Calculated properties

Calculations on Na2LiAg2F5 (Imm2, no. 44) with SevenNet-0 (machine-learned potential) (remark: doubtful: the cell and its end members may not have kept one structure) yield an energy of mixing from Na3Ag2F5 and Li3Ag2F5 in the Immm structure of 3.709 meV/atom.